Calculated properties

| formula | symmetry | case | method | remark | N_p↑ − N_p↓ in the atom's PAW sphere [electrons] |
|---|---|---|---|---|---|
| corundum (alumina) | - | Ga(Al)-Cu(i) associate, charge +3, spin 1, about C1 symmetry, nucleus: O with 4 Al at 1.91 to 2.12 Å and 1 Cu at 1.92 Å, 1.92 Å from the atom with the most spin, the higher in isotropic coupling's size of 2 such | HSE06 hybrid DFT | - | 0.140 |
| wurtzite aluminum nitride | - | Ca(Al)-H(i) associate, charge -1, spin 1/2, about Cs symmetry, nucleus: N with 4 Al at 1.88 to 1.92 Å, 2.16 Å from the atom with the most spin | HSE06 hybrid DFT | this charge is never the stable one | 0.033 |
| zircon-type hafnium silicate | - | Mn(Hf), charge 0, spin 3/2, about C2v symmetry, nucleus: O with 1 Si at 1.65 Å, 1 Mn at 1.92 Å and 1 Hf at 2.37 Å, 1.92 Å from the atom with the most spin, mean of 2 alike | HSE06 hybrid DFT | - | -0.016 |
| HZO | Pc, no. 7 | Al(Zr)-N(O) associate, polar orthorhombic phase, Hf and Zr in alternate (001) planes, charge -1, spin 1/2, on the O site with 1 Hf and 2 Zr at a mean 2.11 Å, about C1 symmetry, nucleus: O with 2 Hf at 2.05 to 2.12 Å and 1 Zr at 2.16 Å, 2.88 Å from the atom with the most spin | HSE06 hybrid DFT | - | 0.015 |
| quartz (silica) | P3_221, no. 154 | Hf(Si)-Li(i) associate, charge 0, spin 1/2, about C2 symmetry, nucleus: O with 2 Si at 1.62 to 1.63 Å, 3.49 Å from the atom with the most spin, mean of 2 alike | HSE06 hybrid DFT | this charge is never the stable one | 0.003 |
| cubic carbon | Fd-3m, no. 227 | Be(C)-Be(C) associate, charge +1, spin 1/2, about Cs symmetry, nucleus: Be with 3 C at 1.80 to 1.86 Å and 1 Be at 1.84 Å, part of the defect, 1.8 Å from the atom with the most spin | HSE06 hybrid DFT | - | 0.056 |
| monoclinic zirconia | - | Sr(Zr)-V(O) associate, charge -1, spin 1/2, on the O site with 3 Zr at a mean 2.09 Å, about C1 symmetry, nucleus: O with 4 Zr at 2.10 to 2.28 Å, 5.54 Å from the atom with the most spin | HSE06 hybrid DFT | - | 0.006 |
| sinoite (disilicon dinitride oxide) | - | Al(Si)-F(O) associate, charge -1, spin 1/2, about C1 symmetry, nucleus: N with 3 Si at 1.72 to 1.75 Å, 1.75 Å from the atom with the most spin | HSE06 hybrid DFT | this charge is never the stable one | 0.011 |
| wurtzite gallium nitride | - | Li(Ga)-O(N) associate, charge 0, spin 1/2, about Cs symmetry, nucleus: N with 3 Ga at 1.94 Å, with the most spin | HSE06 hybrid DFT | - | 0.514 |
| β-gallium oxide | C2/m, no. 12 | Fe(Ga)-Mg(Ga) associate, charge -1, spin 5/2, on the Ga site with 6 O at a mean 2.00 Å and the Ga site with 6 O at a mean 2.00 Å, about C1 symmetry, nucleus: O with 1 Ga at 1.81 Å, 1 Fe at 1.89 Å and 1 Mg at 2.04 Å, 1.89 Å from the atom with the most spin | HSE06 hybrid DFT | - | 0.147 |
| monoclinic HfO2 | P21/c | Pd on Hf's site, charge -1, spin 1/2, about C1 symmetry, nucleus: O with 2 Hf at 1.99 to 2.06 Å and 1 Pd at 2.22 Å, 2.22 Å from the atom with the most spin | HSE06 hybrid DFT | - | 0.108 |
| cubic yttrium oxide | - | Al(Y), charge +1, spin 1/2, on the Y site with 6 O at a mean 2.28 Å, about C1 symmetry, nucleus: O with 3 Y at 2.23 to 2.34 Å, with the most spin | HSE06 hybrid DFT | - | 0.649 |
| hexagonal La2O3 | P-3m1 | Ge on La's site next to Y on La's site, charge 0, spin 1/2, about Cs symmetry, nucleus: O with 1 Ge at 1.93 Å and 3 La at 2.51 to 2.53 Å, 1.93 Å from the atom with the most spin, mean of 2 alike | HSE06 hybrid DFT | this charge is never the stable one | 0.100 |
| bixbyite indium oxide | - | Al(In)-Ga(In) associate, charge +1, spin 1/2, on the In site with 6 O at a mean 2.18 Å and the In site with 6 O at a mean 2.19 Å, about C1 symmetry, nucleus: O with 1 Al at 1.96 Å and 2 In at 2.22 to 2.35 Å, with the most spin | HSE06 hybrid DFT | - | 0.657 |
| BN | F-43m | Ni on B's site, charge 0, spin 3/2, about Td symmetry, nucleus: N with 4 B at 1.55 to 1.57 Å, 3.97 Å from the atom with the most spin, mean of 12 alike | HSE06 hybrid DFT | - | 0.011 |
| antiferrodistortive strontium titanate | - | Mg(Ti)-H(i) associate, charge 0, spin 1/2, about C1 symmetry, nucleus: O with 2 Ti at 1.95 to 1.98 Å and 3 Sr at 2.61 to 2.77 Å, 2.68 Å from the atom with the most spin | HSE06 hybrid DFT | this charge is never the stable one; some of the distortion may be the host's own | 0.048 |
| cubic magnesium oxide | Fm-3m, no. 225 | F(O)-V(Mg) associate, charge +2, spin 3/2, about C2v symmetry, nucleus: O with 6 Mg at 2.04 to 2.14 Å, 2.95 Å from the atom with the most spin, mean of 2 alike | HSE06 hybrid DFT | HSE06, which gave the structure, may spread the hole too far | 0.026 |
| anatase titanium dioxide | I4_1/amd, no. 141 | Y(Ti), charge 0, spin 1/2, about C2v symmetry, nucleus: O with 2 Ti at 2.14 Å and 1 Y at 2.33 Å, with the most spin | HSE06 hybrid DFT | a lower, rearranged state exists | 0.710 |
| rutile GeO2 | P42/mnm | As on Ge's site next to N on O's site, charge +1, spin 1/2, about Cs symmetry, nucleus: O with 1 As at 1.86 Å and 2 Ge at 1.93 Å, 2.63 Å from the atom with the most spin, mean of 2 alike | HSE06 hybrid DFT | - | 0.019 |
| zinc-blende gallium arsenide | - | B(Ga)-O(As) associate, charge 0, spin 1/2, about C3v symmetry, nucleus: O with 3 Ga at 1.99 Å, part of the defect, 3.58 Å from the atom with the most spin | HSE06 hybrid DFT | this charge is never the stable one | 0.005 |